Computed values

Compound  Case  Method  Result
gas-phase TS for protolytic formation of SiH2(NH2)2 from SiH2INH2 and NH3 with release of HI  singlet PES, step 1/2  ωB97X-D3(BJ)  interatomic distance R(Si-I) for the bond cleaved during the reaction 2.78 Å; Mayer bond order (MBO) of the Si–I bond cleaved during the reaction 0.68; interatomic distance R(H-N) for the bond cleaved during the reaction 1.02 Å; Mayer bond order (MBO) of the H–N bond cleaved during the reaction 0.94; d(Si–N) for the bond formed by the reaction 1.96 Å; MBO of the Si–N bond that forms in the reaction 0.68
the reactant complex of the gas-phase ligand exchange MoI4 + SiH2Cl2 → MoHI3 + SiHCl2I  triplet  ωB97X-D3(BJ)  d(Si–I) for the bond formed by the reaction 3.92 Å; MBO of the Si–I bond that forms in the reaction 0.00